Computed values

Compound & Space group & Case & Method & Result \\
\hline
tetragonal YPbPS & P4/mmm & (110) slab, slab thickness = 8.6 Å & GGA-PBEsol & vacuum work function 3.26 eV \\
Cr3Si-type Nb₃Pt & - & neutral antisite platinum on the niobium sublattice (Pt_Nb), 32-atom supercell & GGA-PBEsol & mean outward relaxation of the nearest neighbours around the defect -0.005 Å; largest host-atom relaxation distance 0.086 Å \\